First-principles data

| formula | symmetry | method | E$_{mix}$ (ref. BaSrMo$_2$O$_8$ and BaSrW$_2$O$_8$, both I$\bar{4}$m2) [meV/atom] |
|---|---|---|---|
| BaSrMoWO8 | I-4m2 | r²SCAN-L | -1.087 |